{"compound": "elpasolite-type K2LiFeF6", "space_group": "Fm-3m", "system": "neutral Li-on-Fe antisite, 40-atom cell", "method": "r2SCAN meta-GGA", "average outward displacement of the defect's nearest neighbors [Å]": 0.183, "largest displacement of a host atom [Å]": 0.191}
{"compound": "In2STe2(100) slab", "space_group": "No. 44", "system": "4.4 Å thick film", "method": "r2SCAN+D4", "surface energy [J/m2]": 0.36}
{"compound": "Sn2GeSiO8", "space_group": "No. 5", "method": "MACE-MPA-0 (machine-learned potential)", "E_f [eV/atom]": -1.93}
{"compound": "BiScSe3", "space_group": "No. 8", "method": "r2SCAN+D3(BJ)", "atomic volume [Å³ per atom]": 26.3}
{"compound": "Pb3S2Te", "space_group": "No. 2", "system": "neutral missing lead atom (next to 3 S and 3 Te), 24 atoms/cell", "method": "r2SCAN meta-GGA", "average outward displacement of the defect's nearest neighbors [Å]": 0.052, "largest displacement of a host atom [Å]": 0.216}
{"compound": "Sn4Zn2Sr3", "system": "(110)-oriented film, ≈9-Å-thick layer with the outermost Sn substituted by Si, indices in the ordered crystal's lattice basis", "method": "HSE06 hybrid DFT", "computed band gap [eV]": 0.00}
{"compound": "palladinite (palladium oxide)", "system": "neutral lithium in an interstitial position, 32-atom supercell, O-rich conditions", "method": "r2SCAN+D3(BJ)-ATM", "ΔE_f [eV]": -0.70}
{"compound": "MgCd2Y3PtCu2", "space_group": "Amm2", "method": "PET-OMat-S (machine-learned potential)", "atomic volume [Å³ per atom]": 21.6}
{"compound": "Ru3FeY2As2P2", "space_group": "No. 5", "method": "HISS+SOC", "DOS within ~0.4 eV of E_F [states/eV per atom]": 0.231, "ΔE_mix vs. I4mm YRu2AsP and I4mm YFe2AsP [meV atom⁻¹]": 8.425}
{"compound": "Gd2S3-type Y2O3", "space_group": "Pnma", "system": "(001) surface, 19.2 Å film", "method": "EV93", "computed band gap [eV]": 2.17, "measured": "bulk Y2O3 (Ia-3): band gap 5.6 eV (approximate)"}
{"compound": "alpha-copper pyroarsenate", "system": "neutral missing oxygen atom (site 3 of 4), 44 atoms/cell", "method": "PBE0", "remark": "not the ground state", "computed width of the largest electronic gap close to E_F [eV]": 3.157, "computed HOMO-LUMO gap [eV]": 3.157, "total magnetic moment per cell [μ_B]": 8, "largest local spin magnetic moment μ_spin [μ_B]": 0.806}
{"compound": "Sn2CaSb", "space_group": "No. 123", "system": "neutral missing tin atom, 32 atoms/cell", "method": "DFT-LDA", "DOS within ~0.4 eV of E_F [states/eV per atom]": 0.495}
{"compound": "Ag2RuV(100) slab", "space_group": "No. 129", "system": "8.8 Å thick film", "method": "GGA-PBEsol", "WF [eV]": 4.31}
{"compound": "Ti7As2S2", "space_group": "No. 44", "system": "selenium substituting for sulfur, 1 out of 6", "method": "r2SCAN meta-GGA", "lattice parameter a [Å]": 3.378, "length of lattice vector b [Å]": 12.98, "lattice parameter c [Å]": 7.760, "mean dopant–neighbour distance over the 8 closest atoms [Å]": 2.595, "atomic volume change ΔΩ/Ω_0 [%]": 1.001}
{"compound": "Mg4PdAg2Sn", "space_group": "R-3m", "system": "neutral Sn-on-Mg antisite (14-fold site), 32-atom cell", "method": "r2SCAN+rVV10", "DOS within ~0.4 eV of E_F [states/eV per atom]": 0.268}
{"compound": "Pb2Si7Ge", "space_group": "No. 8", "method": "GGA-PBEsol", "E_f [eV/atom]": 0.21}